the reaction Ir(hfac)(CO)2* → Ir(CF3C(O)CC(CF3)O)(CO)2* + H* on Ir(111), hfac: hexafluoroacetylacetonate / RPBE//rev-vdW-DF2 / activation barrier from the adsorbed reactant: 1.00 eV / energy of the transition state relative to the gas-phase reactant: 0.93 eV
elementary step MoO(NH3)Cl* → MoO(HCl)(NH2)* on β-Mo2N(001) with Mo/N termination / optB88-vdW//rev-vdW-DF2 (remark: the same calculation in rev-vdW-DF2 missed its lab check; only an estimate, as no saddle converged) / activation barrier from the adsorbed reactant: 2.62 eV
reaction Mo((CH3)3CN)2(CH3NCH2)(N(CH3)2)* → Mo((CH3)3CN)2(N(CH3)2)* + CH3NCH2* on Mo(111) / rev-vdW-DF2 (remark: this method missed its lab check; the barrier may be too low, as DFT didn't follow the whole path) / activation barrier from the adsorbed reactant: 0.16 eV
fluorine abstraction from adsorbed Al(CH3CH(CH2)CH3)2F by the aluminum/rhodium-terminated (110) face of RhAl to leave Al(CH3CH(CH2)CH3)2 and F on the surface / RPBE//rev-vdW-DF2 / activation barrier from the adsorbed reactant: 0.80 eV / energy of the transition state relative to the gas-phase reactant: 0.47 eV